According to SevenNet-l3i5 (machine-learned potential), rhombohedral Sn3CdSSe3 in #160 has a G_VRH of 9.57 GPa, an E_Hill of 25.75 GPa, an elastic tensor component C11 of 53.50 GPa, an elastic tensor component C12 of 33.52 GPa, an elastic tensor component C13 of 18.27 GPa and an elastic tensor component C33 of 27.18 GPa.

According to rVV10, rhombohedral GeSb2Te4 in #160 has a min. optical phonon freq. at Γ (imag. as negative) of 31.55 cm⁻¹.